Crystal, Symmetry, Method, K_0 [GPa]
Ag2AlGeTe4, Pmn2_1, r2SCAN+rVV10, 44
La4SiO2, Cmcm, DFT-r2SCAN, 81
Ag2MnSiSe4, I-42m, r2SCAN+rVV10, 58
magnesium scandium tin oxide MgSc2SnO6, R3, DFT-r2SCAN, 172